MoSeTe (space group P63mc, No. 186), isolated sheet, 2-layer stack; HSE06@PBE (remark: doubtful); electron affinity: 3.11 eV
Ti2SO (space group Imm2, No. 44), (010) face, film thickness 6.1 Å; PBEsol; mean distance to the nearest neighbour: 2.083 Å; distance between the film's outermost nuclei: 4.487 Å; shortest distance between two atoms: 1.963 Å
Al4N3P (space group P3m1, No. 156); PET-MAD-S 1.6 (machine-learned potential); elastic constant C44: 78.10 GPa
AlAg (space group P4/mmm, No. 123), v_Al^{0} (next to 4 Ag and 8 Al), supercell size: 24 atoms, chemical potential limit: Ag-rich; SevenNet-0 (machine-learned potential); formation energy: 0.44 eV
C15 HfW2 (space group Fd-3m), neutral W vacancy, 24-atom cell, Hf-rich; r2SCAN (remark: doubtful: it includes the strain energy of another functional's geometry); formation energy: 4.06 eV
Fe2CoNi2 (space group I4mm), (110) surface, 5.2 Å film; PBEsol; net magnetic moment: 1.75 μB per atom
NbW (space group Cmmm, No. 65); BLYP; density of states within about 0.2 eV of the Fermi level: 0.596 states/eV per atom; mean Fermi velocity: 7.932 10⁵ m/s
orthorhombic CaH2, (010) face, film thickness 3.5 Å; LDA; computed smallest direct gap: 3.391 eV
FeB-type LaSi (space group Pnma, No. 62); PBE; density of states within about 0.4 eV of the Fermi level: 0.815 states/eV per atom
ordered Cd0.5Zn0.5Te (space group I-42d, No. 122); PBEsol; volume: 30.9 Å³ per atom
L11 NiCu (space group R-3m), (11-20) surface, 4.9 Å film; r2SCAN (remark: doubtful); work function: 4.32 eV
ferroelectric NaNO2, v_O^{0}, 32-atom host supercell; PBE+D3(BJ); net spin moment of the cell: 2 μB; largest spin moment on one atom: 0.854 μB
CoAlO3 (space group R-3), (0001) surface, 12.9 Å film; PET-OMat-S (machine-learned potential); surface energy: 1.52 J/m²
MoP (space group P63/mmc, No. 194), (10-10) face, film thickness 8.3 Å; MACE-MPA-0 (machine-learned potential); surface energy: 1.65 J/m²
PtPdTe2Se2 (space group P3m1), neutral Te vacancy (site 4 of 4), 36-atom cell; vdW-DF2; density of states within about 0.4 eV of the Fermi level: 0.361 states/eV per atom
FeNi2 (space group I4/mmm, No. 139); EAM (force field) (remark: without LO-TO splitting); highest zone-center phonon frequency: 431 cm⁻¹
ordered AlAs0.875Sb0.125 (space group C2, No. 5), v_Al^{0} (site 2 of 4), 32-atom host supercell; r2SCAN; computed widest gap near the Fermi level: 0.886 eV; computed gap between filled and empty levels: 0.000 eV
SnC (space group Pnnm, No. 58), (001) face, film thickness 7.1 Å; PBEsol; mean distance to the nearest neighbour: 1.812 Å; distance between the film's outermost nuclei: 5.950 Å; shortest distance between two atoms: 1.314 Å
PdTa2N3Br3 (space group Cm, No. 8), Te_Br (site 3 of 3), site fraction 1/9; PBE+D3(BJ); substitution energy: 1.38 eV
PdSe2 (space group Pa-3); PBE; density of states within about 0.4 eV of the Fermi level: 0.555 states/eV per atom
Si3CGe2 (space group P3m1, No. 156); PBE; volume: 18.0 Å³ per atom
Hg2Zn3S5 (space group R3m); PBEsol; lattice constant a: 3.906 Å; lattice constant c: 48.84 Å; density: 5.848 g/cm³; mean distance to the nearest neighbour: 2.372 Å; shortest distance between two atoms: 2.309 Å
CoFe3 (space group P4/mmm, No. 123), (110) face, film thickness 7.9 Å; PBEsol; work function: 4.93 eV
Al4P3As (space group R3m), (11-20) surface, 9.8 Å film; r2SCAN; electron affinity: 4.60 eV
MnBi (space group P63/mmc, No. 194), (11-20) face, film thickness 4.3 Å; PBE; net magnetic moment: 1.66 μB per atom
SrPbTi2O6 (space group P4mm); LDA+U (remark: doubtful: the cell is unstable against strain in DFT); elastic constant C11: 358.5 GPa; elastic constant C12: 125.7 GPa; elastic constant C13: 118.2 GPa; elastic constant C33: 365.7 GPa; elastic constant C44: 114.2 GPa
ordered Sn0.5Ge0.5 (space group P-3m1, No. 164); PBEsol; lattice constant a: 4.286 Å; lattice constant c: 7.210 Å; density: 5.540 g/cm³; mean distance to the nearest neighbour: 2.614 Å; shortest distance between two atoms other than H: 2.575 Å
Lu3ScS4 (space group Pm-3m, No. 221); PBE; density of states within about 0.4 eV of the Fermi level: 0.454 states/eV per atom; shear modulus (Hill average): 45.59 GPa; Young's modulus (Hill average): 118.9 GPa; highest zone-centre vibration of the computed cell: 297.2 cm⁻¹; energy of mixing from ScS and LuS in the Fm-3m structure: 2.462 meV/atom; Poisson's ratio (Hill average): 0.304
WMo2S6 (space group Cm); LDA; hole mass (harmonic mean over directions): 0.755 m_e
ordered SrHf0.5Zr0.5O3 (space group I4/m, No. 87), N_O (6-fold site), site fraction 1/24; PBEsol; substitution energy: 5.66 eV
Ge3Si5 (space group Cm); PET-MAD-S 1.6 (machine-learned potential); volume: 22.3 Å³ per atom
ordered Cd0.5Hg0.5I2 (space group P-4m2, No. 115), Te_I (next to 2 Cd), x_Te = 12.5%; PBEsol+D3(BJ) (remark: doubtful); net spin moment of the cell: 0.978 μB; largest spin moment on one atom: 0.375 μB